Simulation summary

Calculations on Zn5S4Se in I-4m2 with optB88-vdW yield an electron effective mass of 0.15 electron masses.
Calculations on Sn4SSe3 in Pm (at 2 GPa) with LDA yield an electron effective mass of 0.18 electron masses.
Calculations on Ga2AlB3N6 in R3, rhombohedral with r²SCAN+rVV10 yield an electron effective mass of 0.55 electron masses.
With r²SCAN+D3(BJ), we obtain for Ga2AlP3 in P3m1, trigonal an electron effective mass of 0.38 electron masses.
Calculations on La4Y2O9 in C2/m, monoclinic ((100)-plane biaxial strain: -2.25%) with r2SCAN yield an electron effective mass of 1.25 electron masses.
Calculations on Cu2ScAlO4 in P2/m, monoclinic with PBE yield an electron effective mass of 0.68 electron masses.
With PBEsol, we obtain for GeSiAs2O in Cc, monoclinic an electron effective mass of 0.34 electron masses.
With WC, we obtain for YAlO3 in C2/m an electron effective mass of 0.95 electron masses.
With LDA, we obtain for ordered In0.5Ga0.5AlO3 in R3, rhombohedral (ε_[11-20] = -1.5%, uniaxial) an electron effective mass of 0.31 electron masses.
With PBEsol+U, we obtain for HfSn3O8 in C222, orthorhombic (at the lattice parameters of HfTi3O8) an electron effective mass of 0.36 electron masses.
Calculations on ordered InSe0.75S0.25 in R3m, rhombohedral with r²SCAN+D3(BJ) yield an electron effective mass of 0.10 electron masses.
With PBEsol, we obtain for Na2SeO3 in P321 (+1.5% biaxial strain in the (0001) plane) an electron effective mass of 1.15 electron masses.
Calculations on ordered LiNb0.5Ta0.5O3 in R-3, rhombohedral with PBE yield an electron effective mass of 0.63 electron masses.
With r2SCAN, we obtain for ordered Rb0.5K0.5H2N in Pm, monoclinic (ε_[100] = -1.5%, uniaxial) an electron effective mass of 0.43 electron masses.
Calculations on Sb2PAsS6 in Cm, monoclinic with PBE yield an electron effective mass of 0.55 electron masses.
Calculations on Li2PtF6 in P42/mnm (+2% biaxial strain in the (001) plane) with PBEsol (remark: doubtful) yield an electron effective mass of 2.34 electron masses.
Calculations on B6N5P in Cm (+1% biaxial strain in the (010) plane) with PBEsol yield an electron effective mass of 0.44 electron masses.
Calculations on natisite-type Li2TiSiO5 ((001)-plane biaxial strain: +0.75%) with PBEsol yield an electron effective mass of 2.04 electron masses.
With GFN1-xTB (tight binding), we obtain for HfSi3C4 in P3m1, trigonal (remark: doubtful) an electron effective mass of 2.81 electron masses.
With PBE, we obtain for ordered Cs0.5Li0.5PbCl3 in P4/mmm, tetragonal (at a pressure of 3 GPa) (remark: doubtful) an electron effective mass of 0.31 electron masses.
With PBE, we obtain for half-Heusler HfPtSn an electron effective mass of 0.75 electron masses.
With PBE+D3(BJ), we obtain for CdZnGa4O8 in C2/m (-0.5% biaxial strain in the (001) plane) an electron effective mass of 0.19 electron masses.
Calculations on ordered Sn1.5Ge0.5SiN4 in Pm, monoclinic with PBEsol yield an electron effective mass of 0.24 electron masses.
Calculations on Sr2SnTiO6 in Fm-3m, cubic (at a pressure of 5 GPa) with GLLB-SC (remark: doubtful) yield an electron effective mass of 3.16 electron masses.
With LDA, we obtain for LuInN2 in P3m1, trigonal an electron effective mass of 0.15 electron masses.
With PBEsol, we obtain for GeSiO4 in I41md an electron effective mass of 0.34 electron masses.
With r2SCAN, we obtain for a sheet of GeSnS2Se2 (-1.2% uniaxial strain along a shortest lattice vector) an electron effective mass of 0.38 electron masses.
With r²SCAN+rVV10, we obtain for HfZr2SiO8 in Amm2 (on the lattice of HfZr2GeO8) an electron effective mass of 0.80 electron masses.
Calculations on KLaZr2O6 in Pmm2, orthorhombic with PBEsol (remark: doubtful) yield an electron effective mass of 0.69 electron masses.
Calculations on Lu3InN4 in I4/mmm, tetragonal with optB86b-vdW yield an electron effective mass of 0.23 electron masses.
Calculations on Sr2SbTaO6 in I4/m, tetragonal with PBE yield an electron effective mass of 0.52 electron masses.
Calculations on Mg4Cl5F3 in P-43m, cubic with PBEsol yield an electron effective mass of 0.36 electron masses.